DFT results

According to HSE06 on r2SCAN geometries, orthorhombic Pmc2₁ MgZnO2 with Sn at 2.6×10²¹ cm⁻³ on 12.5% of Zn sites (ordered alloy, neutral dopants in a periodic supercell, undoped r2SCAN lattice parameters, without SOC) (remark: not checked against measurements; the host is distorted throughout the cell) has a calculated mean energy of the Sn s level in the gap (above the valence band edge) of 1.98 eV, a calculated bottom of the Sn s level in the gap (above the valence band edge) of 1.86 eV, a calculated top of the Sn s level in the gap (above the valence band edge) of 2.08 eV, a filling of the Sn s level in the gap of 100 % and a share on Sn of the Sn s level in the gap of 32 %.